Simulation summary

Formula & Symmetry & System & Method & Remark & Result \\
\hline
Au3InSbBi & P21/m & - & rev-vdW-DF2 & doubtful: it includes the strain energy of another functional's geometry & formation energy 0.0 eV per atom \\
TiV2Se6 & - & sheet & PBEsol & - & density of states within about 0.4 eV of the Fermi level 0.521 states/eV per atom; spin polarisation near the Fermi level 10.06 %; largest spin moment on one atom 0.766 μB \\
Ti5Co4Al & P4/mmm, tetragonal & - & r²SCAN & doubtful: it relaxed to a cell whose proportions differ from the given one's by over 8%; without LO-TO splitting & highest zone-center phonon frequency 336 cm⁻¹ \\
(100) Pd3Ni7 surface & C2/m, monoclinic & 6.4 Å film & MEAM (force field) & - & surface energy 1.9 J/m² \\